Zr2Rh3Au (P-3m1)
functional: DFT-r2SCAN
reflectance at a wavelength of 450 nm: 48 %
reflectance at a wavelength of 550 nm: 55 %
reflectance at a wavelength of 633 nm: 54 %
reflectance at a wavelength of 650 nm: 54 %

K4Rh3IrO8 (R-3m)
functional: DFT-r2SCAN
average atomic basin volume of potassium from Bader analysis: 15.9 Å^3
average atomic basin volume of rhodium from Bader analysis: 12.9 Å^3
average atomic basin volume of iridium from Bader analysis: 14.4 Å^3
average atomic basin volume of oxygen from Bader analysis: 10.7 Å^3